DFT results

crystal & space group & system & functional & remark & result \\
\hline
rhombohedral Cu1 Ni5 Sb2 & #160 & R3m order with 75% unlike pairs & DFT-r2SCAN & - & density of states within about 0.4 eV of the Fermi level 0.647 states/eV per atom; energy relative to the R-3m order with 100% unlike pairs 64.23 meV/atom \\
tetragonal Mn1 Pb3 Ru4 & #139 & - & AM05 & - & density of states within about 0.4 eV of the Fermi level 0.672 states/eV per atom; largest spin moment on one atom 3.528 μB \\
monoclinic As1 Bi2 In8 P3 & #6 & - & DFT (LDA) & - & density of states within about 0.4 eV of the Fermi level 0.362 states/eV per atom \\
trigonal C2 Cr1 Mo2 N2 V1 & #164 & on the lattice of TiCrMo2C2N2 & optPBE-vdW & - & density of states within about 0.4 eV of the Fermi level 0.454 states/eV per atom \\
orthorhombic Bi3 Fe1 O7 & #20 & - & DFT-PBEsol & not the ground state & density of states within about 0.4 eV of the Fermi level 0.318 states/eV per atom; spin polarisation near the Fermi level 5.38 %; largest spin moment on one atom 2.119 μB \\
orthorhombic Al6 Ni5 Pt1 & #65 & - & MGGAC & - & density of states within about 0.4 eV of the Fermi level 0.414 states/eV per atom \\
La3GeS2 & C2/c & - & DFT-PBEsol & - & density of states within about 0.4 eV of the Fermi level 0.372 states/eV per atom; energy relative to the Immm order -0.728 meV/atom \\
cubic Bi1 In2 Se1 & #227 & - & DFT-PBEsol & - & density of states within about 0.4 eV of the Fermi level 0.488 states/eV per atom; highest zone-centre vibration of the computed cell 121.5 cm⁻¹; energy relative to the C2/m order 33.16 meV/atom \\
W3MoSi8 & Cmmm & +2.4% biaxial strain in the (010) plane & DFT-r2SCAN & - & density of states within about 0.4 eV of the Fermi level 0.113 states/eV per atom; energy relative to the unstrained cell 23.95 meV/atom; mean in-plane stress, positive in tension 11.45 GPa \\
tetragonal Bi2 Mo1 Ni9 & #123 & - & DFT (LDA) & - & density of states within about 0.4 eV of the Fermi level 0.938 states/eV per atom \\
monoclinic Re1 S2 Te2 W1 & #8 & at 2 GPa & DFT (LDA) & - & density of states within about 0.4 eV of the Fermi level 0.224 states/eV per atom \\
tetragonal C1 Sn13 & #119 & at 4 GPa & r2SCAN-L & - & density of states within about 0.4 eV of the Fermi level 0.183 states/eV per atom \\
trigonal C4 Mo1 Si2 Ta1 & #156 & P3m1 order with 10% unlike pairs & DFT-r2SCAN & - & density of states within about 0.4 eV of the Fermi level 0.347 states/eV per atom; energy relative to the P3m1 order with 20% unlike pairs 7.473 meV/atom \\
orthorhombic Co1 Ge2 & #64 & +4.5% biaxial strain in the (100) plane & DFT-PBEsol & - & density of states within about 0.4 eV of the Fermi level 0.520 states/eV per atom; energy relative to the unstrained cell 41.89 meV/atom; mean in-plane stress, positive in tension 9.938 GPa \\
Ti2Ta2CoAl7 & Imm2 & - & SOGGA & - & density of states within about 0.4 eV of the Fermi level 0.589 states/eV per atom; spin polarisation near the Fermi level -2.34 %; largest spin moment on one atom 0.505 μB \\
AuAg5Sn6 & P-3m1 & on the lattice of AuCu5Sn6 & TPSS & - & density of states within about 0.4 eV of the Fermi level 0.301 states/eV per atom \\
Ba2Nb5O9 & P4/mmm & +2.25% biaxial strain in the (100) plane, other dimensions held & DFT-PBEsol & - & density of states within about 0.4 eV of the Fermi level 0.219 states/eV per atom; energy relative to the unstrained cell 18.29 meV/atom; mean in-plane stress, positive in tension 9.366 GPa \\
AgAuCu2In8 & I4/mmm & - & DFT-r2SCAN & - & density of states within about 0.4 eV of the Fermi level 0.337 states/eV per atom \\
orthorhombic Ba1 Cu4 Se3 & #63 & +1.5% biaxial strain in the (100) plane & DFT-PBEsol & - & density of states within about 0.4 eV of the Fermi level 0.104 states/eV per atom; energy relative to the unstrained cell 2.647 meV/atom; mean in-plane stress, positive in tension 1.462 GPa \\
trigonal Hf3 N6 Nb1 Zr2 & #156 & - & DFT-HSE06 & - & density of states within about 0.4 eV of the Fermi level 0.222 states/eV per atom \\
hexagonal Al1 Cu10 In1 & #189 & -2% biaxial strain in the (0001) plane & optB88-vdW & - & density of states within about 0.4 eV of the Fermi level 0.272 states/eV per atom \\
triclinic Ni1 Rh1 Ta5 V1 & #1 & P1 order with 58% unlike pairs & DFT-PBEsol & - & density of states within about 0.4 eV of the Fermi level 0.940 states/eV per atom; energy relative to the Pmm2 order 4.403 meV/atom \\
C4N5S3 & P-1 & at 4 GPa & r2SCAN-L & - & density of states within about 0.4 eV of the Fermi level 0.154 states/eV per atom \\
Sc4Pd4SnPb & P4/m & - & DFT-PBEsol & - & density of states within about 0.4 eV of the Fermi level 0.517 states/eV per atom \\